revTPSS run on TcIrAl3 (I4mm) finished: density = 8.91 g/cm³, states at Fermi level = 0.69 per eV per atom
DFT-r2SCAN run on V6CN (P-1, triclinic) finished: density = 6.00 g/cm³, energy above competing phases = 53 meV/atom, cohesive energy = 5.64 eV/atom, states at Fermi level = 0.57 per eV per atom
DFT-r2SCAN run on CsGaTeS (C2/m) finished: density = 4.02 g/cm³, energy above competing phases = 27 meV/atom, cohesive energy = 3.24 eV/atom
revTPSS run on Ni3B (Pnma, orthorhombic) finished: density = 8.57 g/cm³, states at Fermi level = 0.68 per eV per atom; vs measured: density = 8.17 g/cm³ (298 K)
r2SCAN+U run on Bi3Ni2CoO8 (Pmc2_1, orthorhombic) finished: density = 8.36 g/cm³, energy above competing phases = 80 meV/atom
r2SCAN+rVV10 run on YRh2As (Pnma, orthorhombic) finished: density = 8.97 g/cm³, energy above competing phases = 33 meV/atom, cohesive energy = 5.73 eV/atom, states at Fermi level = 0.60 per eV per atom
DFT-r2SCAN run on CaMn2P2 (P-3m1) finished: density = 3.62 g/cm³, energy above competing phases = -141 meV/atom, cohesive energy = 4.05 eV/atom
r2SCAN+rVV10 run on Rb2Cu2ZrTe4 (C222, orthorhombic) finished: density = 5.32 g/cm³, energy above competing phases = -11 meV/atom, cohesive energy = 3.75 eV/atom
DFT-r2SCAN run on TaC (P6_3/mmc, hexagonal) finished: density = 14.21 g/cm³, energy above competing phases = 51 meV/atom, cohesive energy = 8.38 eV/atom, states at Fermi level = 0.29 per eV per atom; vs measured: TaC (NaCl type, Fm-3m): density = 14.5 g/cm³ (X-ray density), cohesive energy = 8.46 eV per atom
DFT-r2SCAN run on Ti7GeO16 (Cm) finished: density = 4.06 g/cm³, cohesive energy = 6.55 eV/atom
DFT-r2SCAN run on Zr4C3As (P6_3/mmc, hexagonal) finished: density = 6.70 g/cm³, cohesive energy = 7.14 eV/atom, states at Fermi level = 0.23 per eV per atom
DFT-HSE06 run on cherepanovite (RhAs) finished: density = 9.67 g/cm³, energy above competing phases = 22 meV/atom; vs measured: density = 9.72 g/cm³ (cherepanovite, natural mineral with minor Ru, Pt, Ni, calculated from X-ray cell)